Zr2NCl [P-6m2] by PET-OMat-S (machine-learned potential) → stiffness matrix element C44 65.51 GPa, Poisson's ratio (Hill) 0.216, polycrystalline longitudinal sound velocity 5.942 km/s, polycrystalline transverse sound velocity 3.578 km/s, θD from the mean sound velocity 474.0 K
Zr4CN3 [Pm-3m], under biaxial strain of -4.5% in the (001) plane by PET-MAD-S 1.6 (machine-learned potential) → atomic volume 11.4 Å3/atom
Rb2Ni3S4 [Fmmm], -1.5% uniaxial strain along [010] by HSE06 → calculated electronic band gap 2.25 eV
ordered Na0.5Li0.5Te [P63/mmc], ε_biax = +1.5% in the (0001) plane, all other strains zero by PBE (remark: doubtful) → DOS within ~0.2 eV of EF 0.073 states/eV per atom
HfTi2TaN4 [P3m1], +1.8% shear deformation between [0001] and [1-100] by PBEsol → DOS within ~0.4 eV of EF 0.375 states/eV per atom
otavite (CdCO3), under biaxial strain of +1.5% in the (0001) plane by PBEsol → strain component in the direction normal to (0001) -2.281 %
RhCo4Ag [P-6], +4.5% biaxial strain in the (10-10) plane by PBE → magnetic moment 1.33 μB per atom
AlN, +2.25% shear deformation between [0001] and [1-100] by PBEsol → E_strain 1.843 meV/atom, shear stress 2.509 GPa